First-principles data

MFM capacitor at V = 0 (film: Pca21 Hf₀.₅Zr₀.₅O₂ (001), both electrodes: W (110)), 8 cation planes thick, ordered alloy, bcc W strained to fit the film, abrupt single-domain model, polarization counted from cubic fluorite, with Sr in place of all the outermost cations and 1 O removed for each outermost cation at its top interface, polarized toward the top interface
functional: LDA on r2SCAN+rVV10 geometries
remark: not checked against measurements; the film became distorted at an interface
shift of the top interface's electron barrier from the stoichiometric interface's: 0.48 eV